r²SCAN+U predicts that CsBaPuBr6 (P-31c, no. 163) has a band centre from the valence band top (filled shells, Pu 5f) of -0.56 eV, an electrons per atom (filled shells, Br 4p) of 5.5 and a band centre from the valence band top (filled shells, Br 4p) of -1.89 eV.
r²SCAN+rVV10 gives Na3Tl3AgCl8 (C2/m) a band centre from the valence band top (filled shells, Cl 3p) of -1.92 eV.
r²SCAN+rVV10 predicts that RbTlIn2Br4 (P2/m, no. 10) has a band centre from the valence band top (filled shells, In 5s) of -2.64 eV, an electrons per atom (filled shells, In 5p) of 0.8, an electrons per atom (filled shells, Br 4p) of 5.5 and a band centre from the valence band top (filled shells, Br 4p) of -2.55 eV.
r²SCAN+rVV10 gives Rb2SnI2Cl2 (I4/mmm, no. 139) a band centre from the valence band top (filled shells, I 5p) of -2.32 eV, an electrons per atom (filled shells, Cl 3p) of 5.5 and a band centre from the valence band top (filled shells, Cl 3p) of -4.18 eV.